Simulation summary

With r2SCAN+rVV10, we obtain for the ligand transfer F* + Ga(NMe2)3 → NMe2* + GaF(NMe2)2, which hands NMe2 to a top La atom (originally bonded to 9 F) on LaF₃ (0001) (A = 1.33 nm² per surface cell) a ΔZPE of activation from the adsorbed state of -0.07 eV, a ΔZPE of the transition state relative to the separated reactants of -0.02 eV, a ZPVE correction to the adsorption energy before reaction of 0.05 eV and a ZPE(separated products) − ZPE(separated reactants) of -0.02 eV. Calculations on a C atom (in C6H16N2Zr; bonded to 2 H, N and C; one of 2 alike) of the adsorbed product of the step O-H* + O-Zr(NEtMe)3* → (O)2Zr(NEtMe)2* + HNEtMe (earlier: Zr(NEtMe)4 binds at O-H and loses NEtMe as HNEtMe) on hydroxylated (0001) slab of hexagonal La₂O₃ (OH coverage: 10.0 nm⁻²) (at a coverage of 0.83/nm²) with r2SCAN on r2SCAN+rVV10 geometries (remark: one of several forms of this termination; the surface is metastable, as it has a lower form; the product may have lower forms) yield a Bader atomic charge q(C) in the electronic ground state of 0.37 e and a range of initial-state C 1s core-level shifts among like atoms (max − min) of 0.17 eV. With HSE06 on r2SCAN+rVV10 geometries, we obtain for a bilayer of WSiGeN4 (N-Ge-N-W-N-Si-N from the bottom) on WSi2N4 in AbBcBbA BcCaCcB stacking (sites lettered from the bottom, anions in capitals, strained to a common lattice) (remark: not checked against measurements) a calculated band gap Eg of 1.8 eV. With optB88-vdW//rev-vdW-DF2, we obtain for the surface dissociation step H₂(ad) → 2 H(ad) on ruthenium(10-15) with a pre-existing hydrogen coverage of 14.8 atoms per nm² (lateral cell area: 1.35 nm²) (remark: the same calculation in rev-vdW-DF2 missed its lab check on clean surfaces' barriers; the layer has a lower arrangement that the search missed) a transition-state energy relative to the gas-phase reactant of -0.12 eV and a change in apparent activation energy relative to the clean surface, both measured from the gas phase of 0.30 eV. With optB86b-vdW on r2SCAN geometries, we obtain for the point defect Si_{Al} in OsAl (Pm-3m) (remark: not checked against measurements) a solution energy of Si relative to bulk Si and bulk Al of -0.20 eV. Calculations on the first intermediate in the aqueous cleavage of the Si-N bond of SiF3-N(CH3)SiH3 (a cluster model of SiCN) by F⁻ (3 further explicit waters, etchant at 1 mol/L, associative path; at this point: adduct) with ωB97M-V/SMD//B3LYP-D4 yield a Si–N(leaving group) Wiberg bond index of 0.74, an IAO partial charge of the central Si of 1.99 e and an IAO charge on the leaving N of -1.03 e. Calculations on a single Cl-for-O substitution in an amorphous oxide with cation composition In:Ga:Zn = 2:2:1 (fourfold O site in the pristine host, with Ga at 1.93 Å, In at 2.09 and 2.15 Å, and Zn at 2.15 Å) with DFT-r2SCAN (remark: a learned potential made the glass; not checked against measurements; one site in one model; one of its charges may have a lower form; in a larger cell the conduction band may take its electrons; includes a lasting rearrangement of the glass) yield a transition level ε(1+/1-) measured down from the CBM of -0.69 eV. With DFT-PBEsol, we obtain for Mn substituting for Ti at the (113) twin boundary in C54 TiSi2 (one solute atom per 0.72 nm², with a the shortest axis and c the longest) (remark: not checked against measurements; the fracture surfaces are metastable) a Rice-Wang strengthening energy per solute atom (positive = strengthening, negative = embrittling), solute left at its as-cleaved site of 0.64 eV.